First-principles data

PBEsol predicts that tetragonal Cu2CdTiTe4 (space group I-42m, #121) (uniaxial [110] strain of -1%) (remark: doubtful: the gap is so narrow that the bands may be inverted) has an electron effective mass of 0.71 m_e.
rSCAN predicts that BaCaTi2O6 (space group Pmm2) (remark: doubtful) has an electron effective mass of 0.75 m_e.
PBE+D3(BJ) predicts that trigonal Sn3S5Se (space group P3m1, #156) (uniaxial [0001] strain of -3%) has an electron effective mass of 0.34 m_e.
GLLB-SC predicts that monoclinic WMo3S6Se2 (space group Pm, #6) (uniaxial [010] strain of +0.5%) (remark: doubtful) has an electron effective mass of 0.69 m_e.
r²SCAN predicts that hexagonal Sc2GaAlO6 (space group P-6m2, #187) has an electron effective mass of 0.58 m_e.
r²SCAN gives trigonal GeSi2 (space group P-3m1, #164) an electron effective mass of 0.27 m_e.
PBEsol predicts that monoclinic Ba4GaTaO8 (space group C2/m, #12) (remark: doubtful) has an electron effective mass of 1.37 m_e.
r2SCAN+D3(BJ) gives orthorhombic Cs3RbF4 (space group Cmmm, #65) an electron effective mass of 0.44 m_e.
PBE gives rhombohedral CdBe3SSe3 (space group R3m, #160) an electron effective mass of 0.28 m_e.
r2SCAN+rVV10 gives orthorhombic SnGe2N4 (space group Imma, #74) (-2% (001) biaxial strain) an electron effective mass of 0.19 m_e.
vdW-DF gives Mg3CdF8 (space group Cmmm) (+4.5% uniaxial strain along [100]) an electron effective mass of 0.58 m_e.
RPBE gives monoclinic SiGe5N8 (space group Pm, #6) ((001) biaxial strain, ε_∥ = +1.6%, ε_⊥ = 0) an electron effective mass of 0.29 m_e.
r2SCAN+D3(BJ) gives moissanite-6H (SiC) (+3% strain along [0001], no Poisson relaxation) (remark: doubtful: the k-points may have missed a band edge, or a crossing of bands) an electron effective mass of 0.64 m_e. Measurements on unstrained SiC (6H, P63mc) find an electron mass of 0.69 m_e.
PBEsol predicts that trigonal In3AlGa2P6 (space group P31m, #157) has an electron effective mass of 0.13 m_e.
GLLB-SC predicts that orthorhombic Ge2N2O (space group Imm2, #44) (uniaxial [010] strain of -3%) has an electron effective mass of 0.35 m_e.
PBE predicts that tetragonal HfZr3O8 (space group P-4m2, #115) (+2.4% strain along [110], no Poisson relaxation) has an electron effective mass of 0.86 m_e.